compound  symmetry  case  measured  functional  remark  result
KNa5(PO4)2  P21  -  -  r2SCAN  -  calculated band gap 4.71 eV
BaBi2O4  C2/c  -  -  r²SCAN+rVV10 with the gap of HSE06, with independent particles  -  film's extinction coefficient k at 193 nm 1.04; film's refractive index n at 193 nm 2.22
CsAgF2  P4/mmm  (001) slab  -  r2SCAN  perhaps lowered by a distortion  surface energy 0.28 J/m2
Fe3Si  Pm-3n  -  Fe3Si (Cu2MnAl type, Fm-3m): ordered moment = 2.15 μB (for Fe, Fe II site); Fe3Si (Fm-3m): saturation magnetisation = 1.24 T  revTPSS  -  largest atomic moment 2.19 μB; magnetisation 1.72 T; size of the spin polarisation at Fermi level 10 %; lead of parallel spins over the best other order 131 meV per magnetic atom
Ba2CaWO6  I4/m  (100) slab  -  r²SCAN+U  -  surface energy 1.07 J/m2
Na3As  Fm-3m  -  -  r²SCANh  -  calculated band gap 1.25 eV
Na2Pb3Cl8  C2/m  -  -  r²SCAN+rVV10  -  shear modulus 6 GPa; Young's modulus 17 GPa
Ga4Al3Ge14P7  Pmm2  -  -  HSE06  -  calculated least direct gap 1.03 eV